Computed values

Task: estimate the DFT-HSE06 result for MnCd₂I₅Cl (Cm, No. 8) (-1.5% uniaxial strain parallel to [100]).
Answer: theoretical energy gap 3.03 eV

Q: What does DFT-HSE06 give for Rh₄Ta₃Hf (Cm, No. 8) ((001) biaxial strain, ε = +1.6%)?
A: The theoretical energy gap is 0.00 eV.

Q: What does DFT-HSE06 give for SrAg2GaAl (Imm2) (on the lattice of SrAg2GaSn)?
A: The theoretical energy gap is 0.00 eV.

Q: What does DFT-HSE06 give for ScAgSe2 (P-3m1)?
A: The theoretical energy gap is 1.54 eV.

Task: estimate the optB88-vdW result for AlLuK₂O₄ (P2/m, No. 10).
Answer: theoretical energy gap 3.14 eV

Q: What does HISS give for SnPb₃Se₄ (R3̄m, No. 166)?
A: The theoretical energy gap is 0.56 eV.

Q: What does vdW-DF3-opt2 give for ordered GaAs₀.₈Sb₀.₂ (Imm2, No. 44)?
A: The theoretical energy gap is 0.00 eV.

Task: estimate the HSEsol result for In₃Ag₄Cu (P6̄m2, No. 187) (fixed AuAg₄In₃ cell).
Answer: theoretical energy gap 0.00 eV

Q: What does PBEsol+DMFT give for Ta2Zr2Ru (I4/mmm) (on the lattice of Ta2Nb2Ru)?
A: The theoretical energy gap is 0.00 eV.

Q: What does DFT-PBEsol give for In2Ga3BP6 (Pmm2)?
A: The theoretical energy gap is 0.25 eV.

Task: estimate the DD-RSH-CAM result for Pd₂Rb₃KH₄ (Amm2, No. 38).
Answer: theoretical energy gap 2.31 eV

Q: What does DFT-HSE06 give for SnV₂ (I4/mmm, No. 139) (+2% (100) biaxial strain, out-of-plane dimension fixed)?
A: The theoretical energy gap is 0.00 eV.

Experimentally, BiCuOTe (P4/nmm) has a band gap of 0.4 eV (approximate value).
Task: estimate the DFT-HSE06 result for bismuth copper oxytelluride (P4/nmm, No. 129).
Answer: theoretical energy gap 0.45 eV

Q: What does DFT-HSE06 give for Cu₃K₂CsAs₂ (R3̄m, No. 166)?
A: The theoretical energy gap is 1.98 eV.

Task: estimate the DFT (LDA) result for AlPt₂Sc (P6₃/mmc, No. 194) (fixed ScPt₂Sn cell).
Answer: theoretical energy gap 0.00 eV

Q: What does HSE06+D3(BJ) give for SnPtSSe3 (P3m1)?
A: The theoretical energy gap is 0.33 eV.

Q: What does DFT-HSE06 give for GeSi7 (Cm)?
A: The theoretical energy gap is 1.14 eV.

Q: What does HSE12s give for Ga₅N₂As₂Sb (R3m, No. 160) (+2% (0001) biaxial strain, out-of-plane dimension fixed)?
A: The theoretical energy gap is 0.00 eV.

Q: What does mTASK give for ordered Zr₀.₂₅Ti₀.₇₅Se₂ (Cm, No. 8)?
A: The theoretical energy gap is 0.81 eV.

Task: estimate the DFT (LDA) result for NiTiGe (Pnma, No. 62) (-1% uniaxial strain parallel to [010]).
Answer: theoretical energy gap 0.00 eV

Q: What does HSE06+D3(BJ) give for AsSbOS₂ (P4/nmm, No. 129)?
A: The theoretical energy gap is 0.00 eV.

Task: estimate the DFT-HSE06 result for Mg₃Ca₃N₄ (C2, No. 5).
Answer: theoretical energy gap 1.69 eV

Q: What does DFT-r2SCAN give for TiWV₂ (Fm3̄m, No. 225) (at 3 GPa)?
A: The theoretical energy gap is 0.00 eV.

Task: estimate the DD-r2SCANH+SOC result for V₅NbHf₂S₁₂ (P1, No. 1) ((001) biaxial strain, ε = +2.4%).
Answer: theoretical energy gap 1.16 eV